Calculated properties

Q: What does DFT (PBEsol) give for monoclinic ordered Na₀.₅K₀.₅HO (Pm)?
A: The mean distance from the K site to its 10 nearest neighbours is 2.749 Å.